Al-substituted Ga0.75Sc0.25N in the zinc blende structure, with an Al cation site fraction of 33.3%, stress-free, one quasi-random Ga20Al16Sc12N48 cell by HSE06 on r2SCAN+rVV10 geometries (remark: this method missed its lab check) => theoretical band gap Eg (counting any defect levels) 4.11 eV
anatase modification of TiO2, (112) film at -0.5% biaxial strain, space group C2/c by HSE06 on r2SCAN+rVV10 geometries (remark: not checked against measurements) => theoretical band gap Eg 3.68 eV
180° domain wall on the (10-10) plane in wurtzite AlN, the zigzag inversion boundary IDB*, at +2% biaxial strain across the polar axis by r2SCAN+rVV10 (remark: not checked against measurements; small changes of the gap are unreliable) => theoretical band gap Eg (of a single domain, on the supercell's k-mesh) 4.47 eV, theoretical band gap Eg (with the walls, on the supercell's k-mesh) 4.36 eV, VBM energy measured from the VBM of a single domain 0.07 eV, conduction band edge energy referenced to the single-domain conduction band edge -0.03 eV
antipolar orthorhombic (Pbca) HfO2 doped with 6.25 cat.% Si, clamped to the polar phase's (111) plane at 0% biaxial strain, in its own lowest orientation, one quasi-random Hf30Si2O64 cell by HSE06 on r2SCAN+rVV10 geometries (remark: not checked against measurements) => theoretical band gap Eg (counting any defect levels) 5.53 eV
Y-doped polar orthorhombic Hf0.5Zr0.5O2 (Pca2₁) with Y on 6.25% of cation sites and charge-compensating vacancies on 1.56% of O sites, (111) film at +2% biaxial strain, one quasi-random Hf15Zr15Y2O63 cell, uniform polarization reversal through the tetragonal structure by HSE06 on r2SCAN+rVV10 geometries => theoretical band gap Eg (at the transition state) 5.15 eV
Ce-substituted Hf0.5Zr0.5O2 (monoclinic, P21/c) with a Ce cation fraction of 12.5%, clamped to the polar phase's (001) plane at +2% biaxial strain, in its own lowest orientation, one quasi-random Hf14Zr14Ce4O64 cell by r²SCAN (remark: not checked against measurements) => theoretical band gap Eg (counting any defect levels) 2.35 eV
Pca2₁ Hf0.5Zr0.5O2 with 6.25% Ge on the cation sites, clamped to the polar phase's (001) plane at +1% biaxial strain, in its own lowest orientation, one quasi-random Hf15Zr15Ge2O64 cell by HSE06 on r2SCAN+rVV10 geometries (remark: not checked against measurements) => theoretical band gap Eg (counting any defect levels) 5.59 eV
orthorhombic LaInO3 (space group Pnma) by DFT-LDA (remark: this method missed its lab check) => theoretical band gap Eg 3.05 eV
layered hexagonal phase of AlN with a scandium cation fraction of 33.3%, constrained to stay flat, stress-free, one quasi-random Al32Sc16N48 cell by DFT-LDA (remark: the same calculation in HSE06 missed its lab check) => theoretical band gap Eg (counting any defect levels) 1.42 eV
antipolar orthorhombic (Pbca) HfO2 with Sr on 6.25% of the cation sites and compensating vacancies on 3.12% of the O sites, with the dopants filling adjacent cation planes in turn, normal to the polar phase's b axis, stress-free, Hf30Sr2O62 cell by GGA-PBEsol (remark: not checked against measurements) => theoretical band gap Eg (counting any defect levels) 3.93 eV
Pca2₁ ZrO2 with 6.25% Ti on the cation sites, (111) film at 0% biaxial strain, one quasi-random Zr30Ti2O64 cell, uniform polarization reversal with oxygen crossing the cation planes, through Pbcm by HSE06 on r2SCAN+rVV10 geometries => theoretical band gap Eg (at the transition state) 4.74 eV
monoclinic (P21/c) ZrO2 with Sn on 25% of the cation sites, stress-free, one quasi-random Zr24Sn8O64 cell by GGA-PBEsol (remark: not checked against measurements) => theoretical band gap Eg (counting any defect levels) 3.17 eV
4-layer stack of InSe in AbbA BccB CbbC AccA stacking, sites lettered from the bottom, anions in capitals by optB86b-vdW (remark: not checked against measurements) => theoretical band gap Eg 0.68 eV
5-layer stack of MoS2 in AbA CaC BcB CbC BcB stacking, sites lettered from the bottom, anions in capitals by r2SCAN+rVV10 (remark: not checked against measurements) => theoretical band gap Eg 1.09 eV
halite-structured Al0.67Sc0.33N with a cation-site Ca occupancy of 6.25% and compensating nitrogen vacancies making up 2.08% of the N sublattice, stress-free, one quasi-random Al29Sc16Ca3N47 cell by r²SCAN (remark: the same calculation in HSE06 missed its lab check) => theoretical band gap Eg (counting any defect levels) 1.17 eV
Ruddlesden–Popper (RP) compound Sr2TiO4, (001) film at -1% biaxial strain, space group I4/mmm by r2SCAN+rVV10 (remark: not checked against measurements) => theoretical band gap Eg 2.50 eV